Simulation summary

| compound | space group | method | absorptive part of the interband relative permittivity at 3 eV | absorptive part of the interband relative permittivity at 5 eV |
|---|---|---|---|---|
| CaPd4ZnAl2 | R-3m, #166 | DFT (r2SCAN) | 5.8 | 5.4 |